Simulation summary

La2NiBi6 (P-4m2, #115) was studied in DFT (PBEsol), where its net spin moment equals 0.00 μB per atom. chalcopyrite BeGeAs2 was studied in HSE06 hybrid DFT, where its net spin moment equals 0.00 μB per atom. TlCo2Te2 (Cmmm, #65) was studied in r2SCAN meta-GGA, where its net spin moment equals 0.00 μB per atom. Ca3La4Si4S5 (R-3m) was studied in r2SCAN meta-GGA, where its net spin moment equals 0.00 μB per atom. Within r2SCAN meta-GGA, NaTaSi2O7 (Pc, #7) is found to have a net spin moment of 0.00 μB per atom. Ag6Ge4Si4BP13 (I-4) was studied in r2SCAN meta-GGA, where its net spin moment equals 0.00 μB per atom. La8Al2W14O51 (P-3) was studied in r2SCAN meta-GGA, where its net spin moment equals 0.00 μB per atom. Ca2CuOsO6 (P-1, #2) was studied in r2SCAN+U (remark: the magnetic order is undecided), where its net spin moment equals 0.10 μB per atom. Within HSE06+D3, WTe2 (R3m) is found to have a net spin moment of 0.00 μB per atom. Within r2SCAN meta-GGA, Mg31ZnO32 (Pm-3m) is found to have a net spin moment of 0.00 μB per atom. Within r2SCAN meta-GGA, Bi6SeO12 (R-3, #148) is found to have a net spin moment of 0.00 μB per atom. Within r2SCAN+rVV10, Sc4C3 (I-43d) is found to have a net spin moment of 0.00 μB per atom. Within r2SCAN meta-GGA, BaMg2WN4 (I-42m, #121) is found to have a net spin moment of 0.00 μB per atom. Within r2SCAN meta-GGA, BaYb3O4 (R-3m) (remark: the magnetic order is undecided) is found to have a net spin moment of 0.00 μB per atom. Within r2SCAN+U, Ca2Ni3O8 (C2/m, #12) is found to have a net spin moment of 0.00 μB per atom. trigonal trimagnesium diantimonide was studied in r2SCAN meta-GGA, where its net spin moment equals 0.00 μB per atom. Within r2SCAN meta-GGA, HfSnO4 (Cmmm) is found to have a net spin moment of 0.00 μB per atom. LiAsSe2 (R-3m) was studied in r2SCAN+rVV10, where its net spin moment equals 0.00 μB per atom. BaTiOF4 (Pc, #7) was studied in r2SCANh, where its net spin moment equals 0.00 μB per atom. Zr3TaO3NS4 (P21) was studied in r2SCAN meta-GGA, where its net spin moment equals 0.00 μB per atom. YCoSn (P-62m, #189) was studied in r2SCAN meta-GGA, where its net spin moment equals 0.00 μB per atom. Within r2SCAN meta-GGA, MgGa2SiN4 (R-3, #148) is found to have a net spin moment of 0.00 μB per atom. Within r2SCAN meta-GGA, CoFe2N3 (Imm2, #44) is found to have a net spin moment of 0.00 μB per atom. Within r2SCAN meta-GGA, Na2AgAl3Se6 (C2/c) is found to have a net spin moment of 0.00 μB per atom. Within r2SCAN meta-GGA, BeTaBO5 (P4/nmm) is found to have a net spin moment of 0.00 μB per atom. Within r2SCAN meta-GGA, tetragonal BaCu2S2 is found to have a net spin moment of 0.00 μB per atom. KAgAu (Cmcm, #63) was studied in r2SCAN+rVV10, where its net spin moment equals 0.00 μB per atom. Within DFT (PBEsol), Y2InThN2 (P6_3/mmc, #194) is found to have a net spin moment of 0.00 μB per atom. Cu3Nb2O8 (P-1, #2) was studied in r2SCAN+U, where its net spin moment equals 0.00 μB per atom. ScGaAlN3 (Cc, #9) was studied in r2SCAN meta-GGA, where its net spin moment equals 0.00 μB per atom. Within rev-vdW-DF2, SrAgAs (P63/mmc) is found to have a net spin moment of 0.00 μB per atom. chalcopyrite BeCN2 (I-42d) was studied in r2SCAN meta-GGA, where its net spin moment equals 0.00 μB per atom.